We ran HSE06 hybrid DFT on H interstitial close to the Ge(001)/GeO2 interface (d = 1.9 Å from interface 2 into a-GeO2, bonding: 1 O (q = +1), 1 Ge (q = -1)) (remark: one site in one model; one charge is only metastable; its rebonding leaves an atom further out short of a bond; this method missed its lab check) and found that its +1/-1 trap level above the germanium valence band edge is 0.82 eV, its separation of the Ge conduction-band bottom from the +1/-1 charge-state transition level, E_CBM − ε is -0.16 eV, its E(+1/-1) − EV, with EV of amorphous GeO2 is 4.05 eV and its E_CBM(a-GeO2) − ε(+1/-1) is 1.14 eV.